Simulation summary

[r2SCAN+rVV10 with HSE06 band edges] Ho(101̄0)/InVO₄(011) interface (remark: this method failed a lab check: a barrier's change between two metals on one substrate; 4f levels left out): Schottky barrier Φn = 0.575 eV, Schottky barrier Φp = 4.07 eV
[r2SCAN+rVV10] MoSSe/WSe₂ bilayer: binding energy per unit area = 17.6 meV Å⁻², interlayer spacing = 3.55 angstrom, interface dipole = 0.0189 eV
[r2SCAN with HSE06 band edges] WC on a CdSe(101̄0) substrate (remark: this method failed a lab check: a barrier's change between two contacts on one III–V crystal; this method failed a lab check: a barrier's change between two nitrides or other such compounds on Si or Ge): Schottky barrier Φn = -0.183 eV, Schottky barrier Φp = 1.60 eV
[r2SCAN+rVV10] NiB(010)/In₂O₃(110) stack: shortest distance across the interface = 2.03 angstrom, interface dipole = 0.552 eV
[r2SCAN+rVV10] AlP(110)/BP(110) stack: work of separation = 1.83 J/m^2, shortest distance across the interface = 1.96 angstrom, interface dipole = -0.872 eV
[r2SCAN+rVV10] In(110)/hexagonal GaN(112̄0) stack, coincidence cell 2 (remark: this method failed a lab check: work of separation): work of separation = 1.31 J/m^2
[r2SCAN+rVV10] I4/mcm Ta2Si(101) on Fm-3m MgO(100): shortest distance across the interface = 2.14 angstrom, interface dipole = 2.10 eV
[DFT-r2SCAN] Gd on a CdZnTe₂(110) substrate: energy per unit interface area = -2.25 J/m^2
[DFT-r2SCAN] Al1 Re6 Si5 Zr6 (P6̄2m, no. 189): shear modulus G = 129 GPa, Young's modulus E = 322 GPa
[DFT-r2SCAN] Al1 Ho1 Ni4 (Cmmm, no. 65), (131) slab, no spin: electron work function = 4.2 eV
[DFT-r2SCAN] Tl2Ge2O7 (C2/m): B0 = 121 GPa
[r2SCAN+rVV10] CdCl₂(0001)/HgCdTe₂(100) [zincblende (110)] stack, coincidence cell 3: work of separation = 0.148 J/m^2, shortest distance across the interface = 3.68 angstrom, interface dipole = -0.000785 eV
[DFT-r2SCAN] a-SiO₂–Pt₃Ni interface (remark: a learned potential made the glass): EWF = 4.98 eV, work function of the metal surface exposed by separating the interface = 5.35 eV, unrelaxed work of separation = 0.484 J/m^2
[r2SCAN+rVV10] Nd(0001)/CaF₂(111) stack: shortest distance across the interface = 2.50 angstrom, interface dipole = 1.37 eV
[r2SCAN+rVV10] P63mc PbI2(0001) [4H polytype] on R-3m CsICl2(12-32): work of separation = 0.144 J/m^2, shortest distance across the interface = 3.55 angstrom, interface dipole = -0.0203 eV
[r2SCAN+rVV10 with HSE06 band edges] Pna21 ZnGeN2(010) on Cmcm InPO4(011): valence band step from InPO₄ to ZnGeN₂ = 1.46 eV, conduction band step from InPO₄ to ZnGeN₂ = 0.199 eV
[DFT-r2SCAN] Y on a SiGe(001) substrate: energy per unit interface area = -2.07 J/m^2
[r2SCAN+rVV10 with HSE06 band edges] CdP₂(100)/MnSe(100) interface: valence band step from MnSe to CdP₂ = -0.300 eV, conduction band step from MnSe to CdP₂ = -0.380 eV
[r2SCAN+rVV10] YP(100)/LiI(100) stack (remark: this method failed a lab check: work of separation): work of separation = 0.291 J/m^2
[r2SCAN+rVV10] I4/mmm In(101) on P63/mmc MnSb(10-10): work of separation = 0.978 J/m^2, shortest distance across the interface = 2.77 angstrom, V_CPD = -0.676 eV
[r2SCAN+rVV10] Fm-3m Ca(100) on Fm-3m BaO(100) (remark: this method failed a lab check: work of separation): work of separation = 1.05 J/m^2
[r2SCAN+rVV10] InTe(100)/KCl(100) stack, coincidence cell 2: shortest distance across the interface = 3.07 angstrom, interface dipole = 0.701 eV
[r2SCAN+rVV10] SrMg(110)/AlN(101̄0) stack: shortest distance across the interface = 2.09 angstrom, interface dipole = -0.847 eV
[r2SCAN+rVV10 with HSE06 band edges] BeO(101̄0)/SrBr₂(100) interface: valence band step from SrBr₂ to BeO = -1.94 eV, conduction band step from SrBr₂ to BeO = 2.15 eV